According to WC, Nb₂MnCo₃ in P6₃/mmc, hexagonal has a net magnetic moment μ of 0.22 Bohr magnetons per atom.
According to r²SCAN, MnAu in Pm-3m, cubic (fixed MnHg cell) has a net magnetic moment μ of 0.00 Bohr magnetons per atom.
At the PBE+U level, Cs₃Cr₂O₂F₇ in C2/c, monoclinic shows a net magnetic moment μ of 0.29 Bohr magnetons per atom.
According to PBE+U, GdNi₅Pb in P6₃/mmc, hexagonal has a net magnetic moment μ of 0.90 Bohr magnetons per atom.
At the PBE level, MnCo7 in Cmm2 (+2% uniaxial strain along [100]) shows a net magnetic moment μ of 1.71 Bohr magnetons per atom.
According to PBEsol, Hf₂TiCrN₄ in P2/m, monoclinic (biaxially strained by +3% in the (100) plane) has a net magnetic moment μ of 0.17 Bohr magnetons per atom.
According to PBEsol, Co2Pt2TiGe in P-6m2 has a net magnetic moment μ of 0.30 Bohr magnetons per atom.
According to PBE+U, MnZn₂Ta₂O₈ in C2/c, monoclinic has a net magnetic moment μ of 0.00 Bohr magnetons per atom.
According to PBEsol, Li₂MnCoAs₂ in P-4m2, tetragonal (biaxially strained by -1.2% in the (001) plane) has a net magnetic moment μ of 0.34 Bohr magnetons per atom.
At the PBE+U level, Cr2SiO4 in Fddd shows a net magnetic moment μ of 0.00 Bohr magnetons per atom.
At the RPBE level, NbCrSe₂ in P-6m2, hexagonal (remark: not the ground state) shows a net magnetic moment μ of 1.05 Bohr magnetons per atom.
According to PBEsol, Cu₂HfVO₄ in P4/mmm, tetragonal (external pressure of 4 GPa) has a net magnetic moment μ of 0.28 Bohr magnetons per atom.
According to r2SCAN+rVV10, CuFeHf₂O₆ in R3, rhombohedral has a net magnetic moment μ of 0.50 Bohr magnetons per atom.
According to revTPSS, cubic CoSe2 in Pa-3 has a net magnetic moment μ of 0.29 Bohr magnetons per atom.
According to LDA, SmRh₂InBi in I4mm, tetragonal has a net magnetic moment μ of 1.19 Bohr magnetons per atom.
At the HSEsol level, Ca₃VO₄ in Pm-3m, cubic shows a net magnetic moment μ of 0.00 Bohr magnetons per atom.
At the SCAN level, CoCuAl₂ in P4/mmm, tetragonal (external pressure of 2.5 GPa) shows a net magnetic moment μ of 0.15 Bohr magnetons per atom.
According to SCAN, MnFeCoPd in Pmm2, orthorhombic (fixed MnFeCoNi cell) has a net magnetic moment μ of 0.02 Bohr magnetons per atom.
At the PBE level, ZnMn₂S₄ in Fd-3m, cubic shows a net magnetic moment μ of 0.57 Bohr magnetons per atom.
According to PBE+D3(BJ), W2TaReS8 in P-6m2 (+1% uniaxial strain along [11-20]) has a net magnetic moment μ of 0.05 Bohr magnetons per atom.
At the PBE level, Co3O4 in Fd-3m (+3.6% shear strain between [001] and [110]) shows a net magnetic moment μ of 0.00 Bohr magnetons per atom.
According to vdW-DF-C09, TiTaCo₈Cu₂ in R3m, rhombohedral ([0001] axis strained uniaxially by -3%) (remark: doubtful) has a net magnetic moment μ of 0.46 Bohr magnetons per atom.
According to PBE+U, K₂NiC₂O₆ in Fdd2, orthorhombic has a net magnetic moment μ of 0.18 Bohr magnetons per atom.
At the LDA level, ordered FeSn₀.₅Si₀.₅ in P-6m2, hexagonal shows a net magnetic moment μ of 0.51 Bohr magnetons per atom.
At the WC level, CrMn₂S₃ in C2/m, monoclinic shows a net magnetic moment μ of 0.11 Bohr magnetons per atom.
According to RPBE, CoNiCuIn in F-43m (on the lattice of CoNiCuAl) has a net magnetic moment μ of 0.19 Bohr magnetons per atom.
According to r²SCAN, LiCuMn4S8 in F-43m has a net magnetic moment μ of 0.99 Bohr magnetons per atom.
According to HSEsol, La₂NiSiO₆ in P-1, triclinic has a net magnetic moment μ of 0.20 Bohr magnetons per atom.
At the PBEsol level, CdMnTe₂ in P4/mmm, tetragonal (remark: not the ground state) shows a net magnetic moment μ of 1.19 Bohr magnetons per atom.
Experimentally, ZrFe2 (Fd-3m) has a saturation moment per atom of 1.04 μB (cubic Laves, polycrystal, 4.2 K, saturation magnetization). At the r2SCAN+rVV10 level, C15 ZrFe₂ in Fd-3m, cubic shows a net magnetic moment μ of 1.13 Bohr magnetons per atom.
According to PBEsol, a sheet of Hf2V2S3Se5 has a net magnetic moment μ of 0.16 Bohr magnetons per atom.
According to LDA, Li₂CuW₂O₈ in P-1, triclinic has a net magnetic moment μ of 0.00 Bohr magnetons per atom.